Simulation summary

Sr3Ga3Ge2TaO14 (space group P321) was studied in r2SCAN+U, at the ground state's structure, where its estimated depth of Ce³⁺'s 5d level below the conduction band equals -0.08 eV.